{"formula": "gas-phase formation of Zr(CH3)Cl3 and Al(CH3)2Cl from ZrCl4 and Al(CH3)3 via ligand exchange", "xc": "collision-limit rate theory on CCSD(T)//ωB97X-D3(BJ)", "remark": "not checked against measurements; no saddle was found, and the real rate may be far lower; a second search found a slower path, over a saddle", "log10 rate constant (upper bound, cm3 molecule-1 s-1, 100 °C, high-P limit)": -10.3, "log10 rate constant (upper bound, cm3 molecule-1 s-1, 200 °C, high-P limit)": -10.0, "log10 rate constant (upper bound, cm3 molecule-1 s-1, 300 °C, high-P limit)": -9.7, "log10 rate constant (upper bound, cm3 molecule-1 s-1, 400 °C, high-P limit)": -9.6}
{"formula": "gas-phase formation of RhCl(CO)4 and AlHCl2 from RhH(CO)4 and AlCl3 via ligand exchange", "xc": "collision-limit rate theory on PW6B95-D3(BJ)//ωB97X-D3(BJ)", "remark": "not checked against measurements; no saddle was found, and the real rate may be far lower", "log10 rate constant (upper bound, cm3 molecule-1 s-1, 100 °C, high-P limit)": -28.1, "log10 rate constant (upper bound, cm3 molecule-1 s-1, 200 °C, high-P limit)": -24.0, "log10 rate constant (upper bound, cm3 molecule-1 s-1, 300 °C, high-P limit)": -21.3, "log10 rate constant (upper bound, cm3 molecule-1 s-1, 400 °C, high-P limit)": -19.5}
{"formula": "gas-phase oxidative addition Ru(PhEt) + SiH2Cl2 → Ru(SiH2Cl)(PhEt)Cl", "case": "PhEt: ethylbenzene", "xc": "collision theory for hard spheres 5 Å across", "remark": "not checked against measurements; no saddle was found, and the real rate may be far lower; needs a change of spin, so may be far slower; may be far slower at low pressure", "log10 of the upper limit to the high-pressure rate constant (cm³ molecule⁻¹ s⁻¹) for the singlet pathway at 100 °C": -9.6, "log10 of the upper limit to the high-pressure rate constant (cm³ molecule⁻¹ s⁻¹) for the singlet pathway at 200 °C": -9.5, "log10 of the upper limit to the high-pressure rate constant (cm³ molecule⁻¹ s⁻¹) for the singlet pathway at 300 °C": -9.5, "log10 of the upper limit to the high-pressure rate constant (cm³ molecule⁻¹ s⁻¹) for the singlet pathway at 400 °C": -9.4}
{"formula": "the gas-phase protolysis CuCl + CH3OH → Cu(CH3O) + HCl", "xc": "collision-limit rate theory on r2SCAN-D4//ωB97X-D3(BJ)", "remark": "the same calculation in ωB97M-V missed its lab check on rates; no saddle was found, and the real rate may be far lower; the pair may be trapped as a complex", "log10 rate constant (upper bound, cm3 molecule-1 s-1, 100 °C, high-P limit)": -25.6, "log10 rate constant (upper bound, cm3 molecule-1 s-1, 200 °C, high-P limit)": -22.1, "log10 rate constant (upper bound, cm3 molecule-1 s-1, 300 °C, high-P limit)": -19.8, "log10 rate constant (upper bound, cm3 molecule-1 s-1, 400 °C, high-P limit)": -18.2}
{"formula": "the gas-phase ligand exchange CoCl2 + BH3 → CoHCl + BH2Cl", "xc": "collision-limit rate theory on CCSD(T)//ωB97X-D3(BJ)", "remark": "not checked against measurements; no saddle was found, and the real rate may be far lower", "log10 rate constant (upper bound, cm3 molecule-1 s-1, 100 °C, high-P limit)": -16.6, "log10 rate constant (upper bound, cm3 molecule-1 s-1, 200 °C, high-P limit)": -14.8, "log10 rate constant (upper bound, cm3 molecule-1 s-1, 300 °C, high-P limit)": -13.5, "log10 rate constant (upper bound, cm3 molecule-1 s-1, 400 °C, high-P limit)": -12.6}
{"formula": "gas-phase formation of RuHCl3 and AlH2Cl from RuCl4 and AlH3 via ligand exchange", "xc": "collision theory for hard spheres 5 Å across", "remark": "not checked against measurements; no saddle was found, and the real rate may be far lower; the pair may be trapped as a complex", "log10 rate constant (upper bound, cm3 molecule-1 s-1, 100 °C, high-P limit)": -9.4, "log10 rate constant (upper bound, cm3 molecule-1 s-1, 200 °C, high-P limit)": -9.3, "log10 rate constant (upper bound, cm3 molecule-1 s-1, 300 °C, high-P limit)": -9.3, "log10 rate constant (upper bound, cm3 molecule-1 s-1, 400 °C, high-P limit)": -9.2}
{"formula": "protonolysis reaction AlCl3 + (CH3)3CNH2 → Al((CH3)3CNH)Cl2 + HCl in the gas phase", "xc": "collision-limit rate theory on ωB97M-V//ωB97X-D3(BJ)", "remark": "this method missed its lab check on rates; no saddle was found, and the real rate may be far lower; the pair may be trapped as a complex", "log10 rate constant (upper bound, cm3 molecule-1 s-1, 100 °C, high-P limit)": -17.8, "log10 rate constant (upper bound, cm3 molecule-1 s-1, 200 °C, high-P limit)": -16.3, "log10 rate constant (upper bound, cm3 molecule-1 s-1, 300 °C, high-P limit)": -15.3, "log10 rate constant (upper bound, cm3 molecule-1 s-1, 400 °C, high-P limit)": -14.6}
{"formula": "AlF3 + SiH3N(CH3)2 → Al(N(CH3)2)F2 + SiH3F (ligand exchange, gas phase)", "xc": "collision-limit rate theory on CCSD(T)//ωB97X-D3(BJ)", "remark": "not checked against measurements; no saddle was found, and the real rate may be far lower; the pair may be trapped as a complex", "log10 rate constant (upper bound, cm3 molecule-1 s-1, 100 °C, high-P limit)": -10.2, "log10 rate constant (upper bound, cm3 molecule-1 s-1, 200 °C, high-P limit)": -10.2, "log10 rate constant (upper bound, cm3 molecule-1 s-1, 300 °C, high-P limit)": -10.1, "log10 rate constant (upper bound, cm3 molecule-1 s-1, 400 °C, high-P limit)": -10.1}
{"formula": "gas-phase proton-transfer reaction SnCl2 + CH3OH → Sn(CH3O)Cl + HCl", "xc": "collision-limit rate theory on PBE0-D3(BJ)//ωB97X-D3(BJ)", "remark": "the same calculation in ωB97M-V missed its lab check on rates; no saddle was found, and the real rate may be far lower", "log10 rate constant (upper bound, cm3 molecule-1 s-1, 100 °C, high-P limit)": -17.8, "log10 rate constant (upper bound, cm3 molecule-1 s-1, 200 °C, high-P limit)": -16.2, "log10 rate constant (upper bound, cm3 molecule-1 s-1, 300 °C, high-P limit)": -15.1, "log10 rate constant (upper bound, cm3 molecule-1 s-1, 400 °C, high-P limit)": -14.3}
{"formula": "gas-phase formation of CuH and BH2I from CuI and BH3 via ligand exchange", "xc": "collision-limit rate theory on CCSD(T)//ωB97X-D3(BJ)", "remark": "not checked against measurements; no saddle was found, and the real rate may be far lower; one step's saddle wasn't found in DFT", "log10 rate constant (upper bound, cm3 molecule-1 s-1, 100 °C, high-P limit)": -21.2, "log10 rate constant (upper bound, cm3 molecule-1 s-1, 200 °C, high-P limit)": -18.6, "log10 rate constant (upper bound, cm3 molecule-1 s-1, 300 °C, high-P limit)": -16.9, "log10 rate constant (upper bound, cm3 molecule-1 s-1, 400 °C, high-P limit)": -15.7}
{"formula": "gas-phase formation of TaF4I and AlFI2 from TaF5 and AlI3 via ligand exchange", "xc": "collision-limit rate theory on r2SCAN-D4//ωB97X-D3(BJ)", "remark": "not checked against measurements; no saddle was found, and the real rate may be far lower", "log10 rate constant (upper bound, cm3 molecule-1 s-1, 100 °C, high-P limit)": -10.7, "log10 rate constant (upper bound, cm3 molecule-1 s-1, 200 °C, high-P limit)": -10.3, "log10 rate constant (upper bound, cm3 molecule-1 s-1, 300 °C, high-P limit)": -10.0, "log10 rate constant (upper bound, cm3 molecule-1 s-1, 400 °C, high-P limit)": -9.9}
{"formula": "gas-phase reaction Al(CH3CH(CH3)O)(CH3)2 + SiF(OSiH3)3 → Al(CH3)2F + Si(OSiH3)3(OCH(CH3)2)", "case": "second reactant: a molecular model of a fluoride; surface modeled: silica", "xc": "collision theory for hard spheres 5 Å across", "remark": "not checked against measurements; no saddle was found, and the real rate may be far lower; the pair has a much lower bound form, so the molecule may stay on the site instead; a second search found a slower path, over a saddle", "log10 rate constant (upper bound, cm3 molecule-1 s-1, 100 °C, high-P limit)": -9.6, "log10 rate constant (upper bound, cm3 molecule-1 s-1, 200 °C, high-P limit)": -9.5, "log10 rate constant (upper bound, cm3 molecule-1 s-1, 300 °C, high-P limit)": -9.5, "log10 rate constant (upper bound, cm3 molecule-1 s-1, 400 °C, high-P limit)": -9.5}
{"formula": "the gas-phase reaction Al(CH3CH(CH3)O)(CH3)2 + Si(OCH3)(OSiH3)3 → Al(CH3O)(CH3)2 + Si(OSiH3)3(OCH(CH3)2)", "case": "second reactant: a molecular model of a methoxy group; surface modeled: silica", "xc": "collision-limit rate theory on PW6B95-D3(BJ)//ωB97X-D3(BJ)", "remark": "not checked against measurements; no saddle was found, and the real rate may be far lower; the pair has a much lower bound form, so the molecule may stay on the site instead", "log10 rate constant (upper bound, cm3 molecule-1 s-1, 100 °C, high-P limit)": -10.2, "log10 rate constant (upper bound, cm3 molecule-1 s-1, 200 °C, high-P limit)": -10.2, "log10 rate constant (upper bound, cm3 molecule-1 s-1, 300 °C, high-P limit)": -10.2, "log10 rate constant (upper bound, cm3 molecule-1 s-1, 400 °C, high-P limit)": -10.2}
{"formula": "reaction Rh(acac) + HI → RhH(acac)I in the gas phase", "case": "acac: acetylacetonate", "xc": "collision theory for hard spheres 5 Å across", "remark": "not checked against measurements; no saddle was found, and the real rate may be far lower; one step's saddle wasn't found in DFT; needs a change of spin, so may be far slower; may be far slower at low pressure", "log10 of the upper limit to the high-pressure rate constant (cm³ molecule⁻¹ s⁻¹) for the singlet pathway at 100 °C": -9.6, "log10 of the upper limit to the high-pressure rate constant (cm³ molecule⁻¹ s⁻¹) for the singlet pathway at 200 °C": -9.6, "log10 of the upper limit to the high-pressure rate constant (cm³ molecule⁻¹ s⁻¹) for the singlet pathway at 300 °C": -9.5, "log10 of the upper limit to the high-pressure rate constant (cm³ molecule⁻¹ s⁻¹) for the singlet pathway at 400 °C": -9.5}
{"formula": "gas-phase formation of ZrHCl3 and AlH2Cl from ZrCl4 and AlH3 via ligand exchange", "xc": "collision-limit rate theory on r2SCAN-D4//ωB97X-D3(BJ)", "remark": "not checked against measurements; no saddle was found, and the real rate may be far lower", "log10 rate constant (upper bound, cm3 molecule-1 s-1, 100 °C, high-P limit)": -13.6, "log10 rate constant (upper bound, cm3 molecule-1 s-1, 200 °C, high-P limit)": -12.3, "log10 rate constant (upper bound, cm3 molecule-1 s-1, 300 °C, high-P limit)": -11.5, "log10 rate constant (upper bound, cm3 molecule-1 s-1, 400 °C, high-P limit)": -10.9}
{"formula": "gas-phase formation of TaBr4Cl and AlBrCl2 from TaBr5 and AlCl3 via ligand exchange", "xc": "collision-limit rate theory on PBE0-D3(BJ)//ωB97X-D3(BJ)", "remark": "not checked against measurements; no saddle was found, and the real rate may be far lower", "log10 rate constant (upper bound, cm3 molecule-1 s-1, 100 °C, high-P limit)": -9.7, "log10 rate constant (upper bound, cm3 molecule-1 s-1, 200 °C, high-P limit)": -9.7, "log10 rate constant (upper bound, cm3 molecule-1 s-1, 300 °C, high-P limit)": -9.6, "log10 rate constant (upper bound, cm3 molecule-1 s-1, 400 °C, high-P limit)": -9.6}
{"formula": "gas-phase reaction of TiCl4 with Al(N(CH3)2)3 giving Ti(N(CH3)2)Cl3 and Al(N(CH3)2)2Cl by ligand exchange", "xc": "collision theory for hard spheres 5 Å across", "remark": "not checked against measurements; no saddle was found, and the real rate may be far lower; the pair may be trapped as a complex", "log10 rate constant (upper bound, cm3 molecule-1 s-1, 100 °C, high-P limit)": -9.6, "log10 rate constant (upper bound, cm3 molecule-1 s-1, 200 °C, high-P limit)": -9.6, "log10 rate constant (upper bound, cm3 molecule-1 s-1, 300 °C, high-P limit)": -9.5, "log10 rate constant (upper bound, cm3 molecule-1 s-1, 400 °C, high-P limit)": -9.5}
{"formula": "the gas-phase ligand exchange HfF4 + AlH(CH3)2 → HfHF3 + Al(CH3)2F", "xc": "collision-limit rate theory on r2SCAN-D4//ωB97X-D3(BJ)", "remark": "not checked against measurements; no saddle was found, and the real rate may be far lower; one step's saddle wasn't found in DFT; the pair may be trapped as a complex", "log10 rate constant (upper bound, cm3 molecule-1 s-1, 100 °C, high-P limit)": -11.9, "log10 rate constant (upper bound, cm3 molecule-1 s-1, 200 °C, high-P limit)": -11.2, "log10 rate constant (upper bound, cm3 molecule-1 s-1, 300 °C, high-P limit)": -10.8, "log10 rate constant (upper bound, cm3 molecule-1 s-1, 400 °C, high-P limit)": -10.5}
{"formula": "homogeneous gas reaction MoO2F2 + SiCl2 → MoO2(SiCl2F)F (bond insertion)", "xc": "collision theory for hard spheres 5 Å across", "remark": "not checked against measurements; no saddle was found, and the real rate may be far lower; may be far slower at low pressure", "log10 rate constant (upper bound, cm3 molecule-1 s-1, 100 °C, high-P limit)": -9.6, "log10 rate constant (upper bound, cm3 molecule-1 s-1, 200 °C, high-P limit)": -9.5, "log10 rate constant (upper bound, cm3 molecule-1 s-1, 300 °C, high-P limit)": -9.5, "log10 rate constant (upper bound, cm3 molecule-1 s-1, 400 °C, high-P limit)": -9.4}
{"formula": "the gas-phase ligand exchange AlCl3 + BH3 → AlHCl2 + BH2Cl", "xc": "collision-limit rate theory on PBE0-D3(BJ)//ωB97X-D3(BJ)", "remark": "not checked against measurements; no saddle was found, and the real rate may be far lower", "log10 rate constant (upper bound, cm3 molecule-1 s-1, 100 °C, high-P limit)": -14.1, "log10 rate constant (upper bound, cm3 molecule-1 s-1, 200 °C, high-P limit)": -12.9, "log10 rate constant (upper bound, cm3 molecule-1 s-1, 300 °C, high-P limit)": -12.0, "log10 rate constant (upper bound, cm3 molecule-1 s-1, 400 °C, high-P limit)": -11.4}
{"formula": "protonolysis reaction ScCl3 + HN(CH3)2 → Sc(N(CH3)2)Cl2 + HCl in the gas phase", "xc": "collision-limit rate theory on ωB97M-V//ωB97X-D3(BJ)", "remark": "this method missed its lab check on rates; no saddle was found, and the real rate may be far lower; the pair may be trapped as a complex", "log10 rate constant (upper bound, cm3 molecule-1 s-1, 100 °C, high-P limit)": -21.3, "log10 rate constant (upper bound, cm3 molecule-1 s-1, 200 °C, high-P limit)": -18.9, "log10 rate constant (upper bound, cm3 molecule-1 s-1, 300 °C, high-P limit)": -17.4, "log10 rate constant (upper bound, cm3 molecule-1 s-1, 400 °C, high-P limit)": -16.3}
{"formula": "gas-phase formation of Nb(CH3)4Cl and Al(CH3)2Cl from Nb(CH3)3Cl2 and Al(CH3)3 via ligand exchange", "xc": "collision-limit rate theory on PBE0-D3(BJ)//ωB97X-D3(BJ)", "remark": "not checked against measurements; no saddle was found, and the real rate may be far lower; a second search found a slower path, over a saddle", "log10 rate constant (upper bound, cm3 molecule-1 s-1, 100 °C, high-P limit)": -12.1, "log10 rate constant (upper bound, cm3 molecule-1 s-1, 200 °C, high-P limit)": -11.4, "log10 rate constant (upper bound, cm3 molecule-1 s-1, 300 °C, high-P limit)": -11.0, "log10 rate constant (upper bound, cm3 molecule-1 s-1, 400 °C, high-P limit)": -10.7}
{"formula": "the gas-phase ligand exchange ZrF4 + AlH3 → ZrHF3 + AlH2F", "xc": "collision-limit rate theory on CCSD(T)//ωB97X-D3(BJ)", "remark": "not checked against measurements; no saddle was found, and the real rate may be far lower; the pair may be trapped as a complex", "log10 rate constant (upper bound, cm3 molecule-1 s-1, 100 °C, high-P limit)": -12.4, "log10 rate constant (upper bound, cm3 molecule-1 s-1, 200 °C, high-P limit)": -11.5, "log10 rate constant (upper bound, cm3 molecule-1 s-1, 300 °C, high-P limit)": -10.9, "log10 rate constant (upper bound, cm3 molecule-1 s-1, 400 °C, high-P limit)": -10.4}
{"formula": "homogeneous gas reaction RhCl(CO)2 + SiCl2 → Rh(SiCl3)(CO)2 (bond insertion)", "xc": "collision theory for hard spheres 5 Å across", "remark": "not checked against measurements; no saddle was found, and the real rate may be far lower; may be far slower at low pressure", "log10 rate constant (upper bound, cm3 molecule-1 s-1, 100 °C, high-P limit)": -9.6, "log10 rate constant (upper bound, cm3 molecule-1 s-1, 200 °C, high-P limit)": -9.5, "log10 rate constant (upper bound, cm3 molecule-1 s-1, 300 °C, high-P limit)": -9.5, "log10 rate constant (upper bound, cm3 molecule-1 s-1, 400 °C, high-P limit)": -9.4}
{"formula": "gas-phase formation of TaH(CH3)3Cl and AlH2Cl from Ta(CH3)3Cl2 and AlH3 via ligand exchange", "xc": "collision-limit rate theory on PBE0-D3(BJ)//ωB97X-D3(BJ)", "remark": "not checked against measurements; no saddle was found, and the real rate may be far lower", "log10 rate constant (upper bound, cm3 molecule-1 s-1, 100 °C, high-P limit)": -10.9, "log10 rate constant (upper bound, cm3 molecule-1 s-1, 200 °C, high-P limit)": -10.2, "log10 rate constant (upper bound, cm3 molecule-1 s-1, 300 °C, high-P limit)": -9.8, "log10 rate constant (upper bound, cm3 molecule-1 s-1, 400 °C, high-P limit)": -9.6}
{"formula": "gas-phase formation of AlClF2 and TiCl3F from AlF3 and TiCl4 via ligand exchange", "xc": "collision-limit rate theory on PW6B95-D3(BJ)//ωB97X-D3(BJ)", "remark": "not checked against measurements; no saddle was found, and the real rate may be far lower", "log10 rate constant (upper bound, cm3 molecule-1 s-1, 100 °C, high-P limit)": -9.6, "log10 rate constant (upper bound, cm3 molecule-1 s-1, 200 °C, high-P limit)": -9.5, "log10 rate constant (upper bound, cm3 molecule-1 s-1, 300 °C, high-P limit)": -9.5, "log10 rate constant (upper bound, cm3 molecule-1 s-1, 400 °C, high-P limit)": -9.4}
{"formula": "the gas-phase ligand exchange ZrF4 + Al(CH3)2Cl → ZrClF3 + Al(CH3)2F", "xc": "collision-limit rate theory on CCSD(T)//ωB97X-D3(BJ)", "remark": "not checked against measurements; no saddle was found, and the real rate may be far lower; the pair may be trapped as a complex", "log10 rate constant (upper bound, cm3 molecule-1 s-1, 100 °C, high-P limit)": -9.6, "log10 rate constant (upper bound, cm3 molecule-1 s-1, 200 °C, high-P limit)": -9.5, "log10 rate constant (upper bound, cm3 molecule-1 s-1, 300 °C, high-P limit)": -9.5, "log10 rate constant (upper bound, cm3 molecule-1 s-1, 400 °C, high-P limit)": -9.5}
{"formula": "the gas-phase oxidative addition RhCl(CO) + SiH4 → RhH(SiH3)Cl(CO)", "xc": "collision theory for hard spheres 5 Å across", "remark": "not checked against measurements; no saddle was found, and the real rate may be far lower; one step's saddle wasn't found in DFT; needs a change of spin, so may be far slower; may be far slower at low pressure", "log10 of the upper limit to the high-pressure rate constant (cm³ molecule⁻¹ s⁻¹) for the singlet pathway at 100 °C": -9.4, "log10 of the upper limit to the high-pressure rate constant (cm³ molecule⁻¹ s⁻¹) for the singlet pathway at 200 °C": -9.3, "log10 of the upper limit to the high-pressure rate constant (cm³ molecule⁻¹ s⁻¹) for the singlet pathway at 300 °C": -9.3, "log10 of the upper limit to the high-pressure rate constant (cm³ molecule⁻¹ s⁻¹) for the singlet pathway at 400 °C": -9.2}
{"formula": "gas-phase formation of AlHCl2 and AlH2Cl from AlCl3 and AlH3 via ligand exchange", "xc": "collision theory for hard spheres 5 Å across", "remark": "not checked against measurements; no saddle was found, and the real rate may be far lower; the pair may be trapped as a complex", "log10 rate constant (upper bound, cm3 molecule-1 s-1, 100 °C, high-P limit)": -9.4, "log10 rate constant (upper bound, cm3 molecule-1 s-1, 200 °C, high-P limit)": -9.3, "log10 rate constant (upper bound, cm3 molecule-1 s-1, 300 °C, high-P limit)": -9.3, "log10 rate constant (upper bound, cm3 molecule-1 s-1, 400 °C, high-P limit)": -9.2}
{"formula": "homogeneous gas reaction HfI4 + SiCl2 → Hf(SiCl2I)I3 (bond insertion)", "xc": "collision-limit rate theory on PW6B95-D3(BJ)//ωB97X-D3(BJ)", "remark": "the same calculation in ωB97M-V missed its lab check on rates; no saddle was found, and the real rate may be far lower; may be far slower at low pressure; the bond is only partly broken in the product", "log10 rate constant (upper bound, cm3 molecule-1 s-1, 100 °C, high-P limit)": -9.6, "log10 rate constant (upper bound, cm3 molecule-1 s-1, 200 °C, high-P limit)": -9.6, "log10 rate constant (upper bound, cm3 molecule-1 s-1, 300 °C, high-P limit)": -9.6, "log10 rate constant (upper bound, cm3 molecule-1 s-1, 400 °C, high-P limit)": -9.7}
{"formula": "gas-phase abstraction Ir(MeCp)(chd) + OH → Ir(cyclo[CH2CHCHCHCHCH])(MeCp) + H2O", "case": "chd: 1,3-cyclohexadiene", "xc": "collision theory for hard spheres 5 Å across", "remark": "not checked against measurements; no saddle was found, and the real rate may be far lower; one step's saddle wasn't found in DFT", "log10 rate constant (upper bound, cm3 molecule-1 s-1, 100 °C, high-P limit)": -9.3, "log10 rate constant (upper bound, cm3 molecule-1 s-1, 200 °C, high-P limit)": -9.2, "log10 rate constant (upper bound, cm3 molecule-1 s-1, 300 °C, high-P limit)": -9.2, "log10 rate constant (upper bound, cm3 molecule-1 s-1, 400 °C, high-P limit)": -9.1}
{"formula": "the gas-phase ligand exchange MoOCl3 + Al(CH3)3 → MoO(CH3)Cl2 + Al(CH3)2Cl", "xc": "collision theory for hard spheres 5 Å across", "remark": "not checked against measurements; no saddle was found, and the real rate may be far lower", "log10 rate constant (upper bound, cm3 molecule-1 s-1, 100 °C, high-P limit)": -9.5, "log10 rate constant (upper bound, cm3 molecule-1 s-1, 200 °C, high-P limit)": -9.5, "log10 rate constant (upper bound, cm3 molecule-1 s-1, 300 °C, high-P limit)": -9.4, "log10 rate constant (upper bound, cm3 molecule-1 s-1, 400 °C, high-P limit)": -9.4}